formula, system, functional, remark, "lg(r/s⁻¹) per free surface site at 150 °C, starting from the gas at a pressure of 1 Torr", "lg(r/s⁻¹) per free surface site at 250 °C, starting from the gas at a pressure of 1 Torr", "lg(r/s⁻¹) per free surface site at 350 °C, starting from the gas at a pressure of 1 Torr", "lg(k/s⁻¹) at 150 °C, reactant already adsorbed", "lg(k/s⁻¹) at 250 °C, reactant already adsorbed", "lg(k/s⁻¹) at 350 °C, reactant already adsorbed"
α-cristobalite SiO2(101) with 4.9 F per nm², "ligand transfer F* + GaCl3 → Cl* + GaFCl2, which hands Cl to a top Si atom (originally bonded to 3 O and 1 F), 1.63 nm² cell", transition-state theory on HSE06-D3(BJ)//r²SCAN+rVV10, r2SCAN+rVV10 missed its lab check on barriers; a higher saddle may lie on the way; the products lie above the transition state, -8.5, -6.7, -5.5, -2.9, 0.0, 1.9